First-principles data

At the the study of doping limits (r2SCAN+rVV10, against HSE06's band edges) level, WSi2N4 [P63/mmc] shows a p-type doping limit above the valence-band top of -1.65 eV and a n-type doping limit below the conduction-band bottom of -0.10 eV. At the the study of doping limits (r2SCAN+rVV10, against HSE06's band edges) level, CuPSe2 [Pbcn] shows a p-type doping limit above the valence-band top of -1.18 eV and a n-type doping limit below the conduction-band bottom of 0.31 eV. At the the study of doping limits (r2SCAN, against HSE06's band edges) level, Ca3Ga2P4 (calcium gallium phosphide) [Pnnm] shows a p-type doping limit above the valence-band top of -0.31 eV and a n-type doping limit below the conduction-band bottom of -0.31 eV. According to the study of doping limits (r2SCAN, against HSE06's band edges), Ga2Ge2S5 [Pna21] has a p-type doping limit above the valence-band top of 0.76 eV, a n-type doping limit below the conduction-band bottom of 1.16 eV and a lower doping limit of 0.76 eV. According to the study of doping limits (r2SCAN, against HSE06's band edges), ordered Sn0.125Ge0.625Si0.25 [I-4] has a p-type doping limit above the valence-band top of -1.45 eV and a n-type doping limit below the conduction-band bottom of -0.55 eV. According to the study of doping limits (r2SCAN+rVV10, against HSE06's band edges), Al2Ga2ZnMgTe2Se6 [P1] has a p-type doping limit above the valence-band top of 0.98 eV, a n-type doping limit below the conduction-band bottom of 0.93 eV and a lower doping limit of 0.93 eV. At the the study of doping limits (r2SCAN, against HSE06's band edges) level, NaAg2MgZnGa3S8 [P2] shows a p-type doping limit above the valence-band top of 0.86 eV, a n-type doping limit below the conduction-band bottom of 1.18 eV and a lower doping limit of 0.86 eV. According to the study of doping limits (r2SCAN+rVV10, against HSE06's band edges), MgSiSe3 [Cmc21] has a p-type doping limit above the valence-band top of -0.01 eV, a n-type doping limit below the conduction-band bottom of 0.10 eV and a lower doping limit of -0.01 eV.